When Si on B's site beside an adatom of H in free-standing monolayer h-BN is calculated with rev-vdW-DF2 (remark: depends on the cell's size; not checked against measurements), the association energy for neutral defects (> 0 is attractive) is 4.08 eV.